According to non-SCC DFTB (tight binding), low quartz (SiO2) has an energy relative to the P6222 structure of -3.51 meV/atom.